Calculated properties

1. Te2AsPCl2 [Cm, #8]: PET-MAD-S 1.6+D3(BJ) (machine-learned potential) average volume per atom 26.5 Å3/atom